First-principles data

BaSrZrSnO6 in P4/nmm, (001) surface by r2SCAN+rVV10 → E_surf 1.33 J m⁻²
triclinic LiFeSi3O8(01-1) surface in P-1, #2 by r2SCAN+U → E_surf 0.89 J m⁻²
monoclinic Na2ZrO3(10-1) surface in C2/m, #12 by r²SCAN → E_surf 0.82 J m⁻²
orthorhombic V5B6(151) surface in Cmmm, #65 by r2SCAN+rVV10 → E_surf 3.81 J m⁻²